Computed values

Q: What does TASK give for interstitial H atom in the vicinity of the a-HfO2/a-InGa3Zn2O8 interface (host a-InGa3Zn2O8, depth from interface 1: 1.4 Å, bonded neighbors: 1 O at q = +1, 1 In and 1 Zn at q = -1) (remark: one site in one model; one charge is only metastable; the glass itself may hold the carrier; includes a wider rearrangement of the stack; the same calculation in HSE06 missed its lab check)?
A: The trap energy ET − EV for the +1/-1 transition, with respect to the a-InGa3Zn2O8 valence band is 2.85 eV.

Q: What does ωB97M-V//ωB97X-D3(BJ) give for H⁻ formation from gas-phase GeH3Br⁻ by neutral loss of GeH2Br (remark: not checked against measurements)?
A: The 0 K dissociation energy is 3.09 eV.